DD-RSH-CAM run on PZT 50/50 (space group No. 160), Sn-on-Pb substitution, 3a site, CN = 9 (O), d_avg = 2.77 Å finished: q_max (stable charge states) = 2 e, minimum stable charge q_min = 0.00 e
RPBE on r²SCAN geometries run on iridium (space group No. 225), (111) intrinsic stacking fault finished: planar fault energy = 357 mJ/m²
GGA-PBEsol run on cubic rocksalt (B1) GaN with calcium and hafnium substituting 16.7% and 16.7% of the cations, respectively, no applied stress, one SQS realization with cell contents Ga32Ca8Hf8N48 (remark: not checked against measurements) finished: lattice constant a = 4.511 Å
r²SCAN+rVV10//rev-vdW-DF2 run on the reaction CN* → C* + N* on Al-terminated Al3Ta(110) (remark: the same calculation in rev-vdW-DF2 missed its lab check) finished: energy barrier for the surface reaction from the adsorbed initial state = 1.64 eV
HSE run on Sn2Al2Sr3 (space group No. 71), r2SCAN-relaxed structure, a < b < c finished: ballistic-limit conductance per cross-sectional area, current crossing the (001) plane = 0.0553 ×10¹⁵ S/m², ballistic-limit conductance per cross-sectional area, current crossing the (100) plane = 0.208 ×10¹⁵ S/m², ballistic-limit conductance per cross-sectional area, current crossing the (010) plane = 0.184 ×10¹⁵ S/m², ballistic-limit conductance per cross-sectional area, current crossing the (110) plane = 0.204 ×10¹⁵ S/m², ballistic-limit conductance per cross-sectional area, current crossing the (101) plane = 0.203 ×10¹⁵ S/m², ballistic-limit conductance per cross-sectional area, current crossing the (011) plane = 0.180 ×10¹⁵ S/m²
r²SCAN+rVV10//rev-vdW-DF2 run on reaction Ru(cod)(CO)3* → Ru(CO)3* + cod* on Ru(0001), cod: 1,5-cyclooctadiene (remark: this method puts whole depositions too far uphill; a ligand is bound by another atom than usual) finished: energy of reaction with all species adsorbed separately = -0.45 eV
r²SCAN on HSE06 geometries run on monoclinic hafnium oxide, N–N defect pair (N_O–N_O), charge +2, spin 1, on the O site with 3 Hf at a mean 2.08 Å and the O site with 3 Hf at a mean 2.08 Å, about C1 symmetry finished: total net spin on hafnium atoms = 0.20 electrons, total net spin on nitrogen atoms = 1.58 electrons, total net spin on oxygen atoms = 0.22 electrons
PBE0-D3(BJ)//ωB97X-D3(BJ) run on gas-phase dissociative electron attachment e⁻ + TeCl(OEt) → TeCl⁻ + OEt (remark: not checked against measurements; a structure keeps a stray imaginary mode) finished: thermochemical threshold at 0 K = -0.19 eV
ωB97M-V//ωB97X-D3(BJ) run on the gas-phase dissociative ionization e⁻ + ZnMe(SMe) → ZnMe + SMe⁺ + 2 e⁻ (remark: not checked against measurements) finished: thermochemical threshold at 0 K = 12.59 eV
GGA-PBEsol run on corundum (alumina), interstitial Cu atom, at the lowest point of the migration energy curve (remark: the supercell may bias an open shell's anisotropy; not checked against measurements) finished: minimum eigenvalue of the elastic dipole tensor P(q = +2), electron chemical potential at the VBM (positive for a defect that expands the host) = 6.4 eV, second-largest principal value of the elastic dipole tensor P_ij at q = +2 with the Fermi level at the valence band edge (positive sign for expansion) = 10.2 eV, P_max(q = +2, E_F = E_VBM), largest eigenvalue of the elastic dipole tensor (positive = expansion) = 35.2 eV
unimolecular rate theory on CCSD(T)//PBE0-D3(BJ) run on gaseous NbOCl3, 10 Pa in 100 Pa of N2 (remark: the same calculation in ωB97M-V missed its lab check on main-group rates) finished: log10 of the upper-bound overall first-order rate of one-step unimolecular decomposition in s⁻¹ at 100 °C = -42.4, log10 of the upper-bound overall first-order rate of one-step unimolecular decomposition in s⁻¹ at 200 °C = -30.1, log10 of the upper-bound overall first-order rate of one-step unimolecular decomposition in s⁻¹ at 300 °C = -22.3, log10 of the upper-bound overall first-order rate of one-step unimolecular decomposition in s⁻¹ at 400 °C = -16.9
HSE06 on r²SCAN geometries run on amorphous In-Ga-Zn-O (In:Ga:Zn = 1:3:6), Zn atom (bonded to 4 O; 3.90 Å from the defect) at an O vacancy (charge +2; the missing O was bonded to 1 Ga and 3 Zn; nearest metals Ga at 2.1 Å, Zn at 2.4 Å, Zn at 2.4 Å, Zn at 2.6 Å and Zn at 2.9 Å) (remark: such values missed their lab check; a learned potential made the glass; includes a lasting rearrangement of the glass) finished: electric quadrupole interaction constant C_Q(⁶⁷Zn) = -34.4 MHz